Formula & Space group & Functional & Energy of mixing from SrAl2S4 and SrGa2S4 in the I422 structure [meV/atom] \\
\hline
SrAlGaS$_{4}$ (strontium aluminum gallium sulfide) & I222 & SCAN & 1.610 \\